First-principles data

Compound	Space group	System	Functional	Remark	Result
CaCl$_{2}$	-	2D sheet, uniaxial strain of +3% in the sheet plane, transverse to the shortest primitive vector	PBEsol	-	elastic strain energy 3.162 meV per atom; uniaxial stress (tension positive) 0.713 N/m
PtCrO$_{2}$	C2/m, monoclinic	ε_[001] = +3%, uniaxial	PBE	-	net spin moment 0.0 Bohr magnetons per atom
In$_{2}$Al$_{4}$As$_{4}$BiP	P3m1, trigonal	-	SevenNet-l3i5 (machine-learned potential)	-	average volume per atom 27 Å^3/atom
CsCl-type RhAl	-	7.5 GPa	LDA	-	electronic density of states near the Fermi level (within about 0.2 eV) 0.251 states/eV per atom; mean magnitude of the group velocity on the Fermi surface 5.913 10⁵ m/s
TiCl$_{4}$	P2/c, monoclinic	same cell size and shape as ZrCl$_{4}$	PBE+D3(BJ)	doubtful	hole effective mass m$_{h}$* harmonically averaged over directions 3.233 m₀
Tl$_{4}$Ga$_{4}$SSe$_{7}$	Pm, monoclinic	-	HSEsol	-	theoretical band gap 0.5 eV
Fe$_{5}$Co$_{3}$Ni$_{2}$	Cmmm, orthorhombic	(001)-plane biaxial strain: -1%	PBEsol	-	net spin moment 1.8 Bohr magnetons per atom
K$_{2}$NF	P$\bar{6}$m2, hexagonal	5 GPa	WC	-	electronic density of states near the Fermi level (within about 0.2 eV) 0.648 states/eV per atom
InAlAs$_{2}$	Amm2, orthorhombic	-	MACE-MPA-0 (machine-learned potential)	-	average volume per atom 21 Å^3/atom
VSe$_{2}$	-	2D sheet, uniaxially strained by -0.5% along a shortest lattice vector	PBEsol	not the ground state; doubtful	electronic density of states near the Fermi level (within about 0.2 eV) 0.739 states/eV per atom; electron spin polarization in an energy window around E$_{F}$ -10.98 %; maximum atom-resolved spin moment 0.238 μ_B
Hf$_{2}$TiS$_{5}$Se	-	2D sheet	PBE	-	mean distance to the closest neighbouring atom 2.500 angstrom; out-of-plane distance between the outermost atoms 3.075 angstrom; cell parameter a 3.598 angstrom; b-axis lattice constant 18.66 angstrom; avg. NN distance at the Ti site (6 neighbors) 2.483 angstrom
As$_{2}$Sn$_{2}$O$_{7}$	Fd$\bar{3}$m, cubic	-	PBEsol	-	min. optical phonon freq. at Γ (imag. as negative) -297.5 cm-1